First-principles data

Formula  Space group  Functional  Average distance from La to its 4 nearest neighbors [Å]  Average distance from Y to its 4 nearest neighbors [Å]
LaY₅Nb₂O₁₄  C2/m  DFT-PBE  2.459  2.282